First-principles data

InGa2Se4 [P-42m] | r²SCAN+rVV10 | real part of the dielectric constant at a wavelength of 633 nm 3.3 | imaginary part of the dielectric constant at a wavelength of 633 nm 0.82